Computed values

HSE06 gives wurtzite Al0.75Sc0.25N with compensating vacancies on 4.17% of the cation sites and compensating vacancies on 4.17% of the N sites (stress-free, one quasi-random Al34Sc12N46 cell, single domain) a piezoelectric coefficient e33 of 2.84 C m⁻², a piezoelectric coefficient e31 of -0.55 C m⁻², a piezoelectric coefficient e15 of -0.17 C m⁻² and an effective piezoelectric stress coefficient e31,f of a clamped film of -2.38 C m⁻².
PBEsol + Landauer transport predicts that solute hydrogen at the asymmetric (10 -6 -4 1)/(8 -6 -2 -9) interface between two hcp ruthenium grains misoriented by 70° (lowest-energy solute arrangement identified, 3.97 per nm²) (remark: the same calculation in r2SCAN missed its lab check on pure metals' clean boundaries) has an increase in resistance-area product over the clean boundary of 0 fΩ m², a resistance-area product of 0.762 fΩ m², a mean electron reflectivity seen from the (10 -6 -4 1) grain of 51.6 %, a mean electron reflectivity seen from the (8 -6 -2 -9) grain of 57.4 % and a ballistic Landauer conductance per unit area of 0.7147 ×10¹⁵ S/m².